Calculated properties

pristine TiN (100) facet, surface Ti atom (bonded to 5 N, and to O of the adsorbate; 0.2 Å above the adsorbate-free surface's top heavy atom) beside intact adsorbed OH, coverage = 0.86/nm2
functional: r²SCAN ΔSCF on r²SCAN+rVV10 geometries
remark: its lab check passed, but had no case like this
EB(Ti 2p3/2) − EB(substrate Ti 2p3/2): 0.85 eV
Ti 2p3/2 initial-state shift vs. the substrate line: 0.80 eV
relaxation contribution to the Ti 2p3/2 chemical shift with respect to the substrate peak: 0.05 eV